DFT results

Formula & Symmetry & System & Functional & Remark & Surface energy [J/m²] \\
\hline
Ru4FeAl5 & P4/mmm & (110) surface, 8.4 Å film & MACE-MPA-0 (machine-learned potential) & - & 2.1 \\
BeZn₃Te₄(100) surface & I-42m & 11.9 Å thick layer & r2SCAN+D3(BJ) & - & 1.1 \\
dicobalt boride (Co₂B) & I4/mcm & (100) facet, 9.8 Å thick layer & r2SCAN meta-GGA & doubtful: it includes the strain energy of another functional's geometry & 3.4 \\
CrRh₂(0001) surface & P6₃/mmc & 6.4 Å thick layer & DFT-LDA & doubtful: it includes the strain energy of another functional's geometry & 1.8 \\